First-principles data

[DFT (r2SCAN)] SrYAgSeS2 (space group Cmcm): formation energy per atom = -1.79 eV/atom
[r²SCAN+rVV10 shifted to the HSE06 gap] HfCl2 (space group P21/m): direct optical absorption onset E_onset at 10 μm⁻¹ = 1.69 eV, ideal PCE at 0.5 μm absorber thickness (direct transitions only) = 28.9 %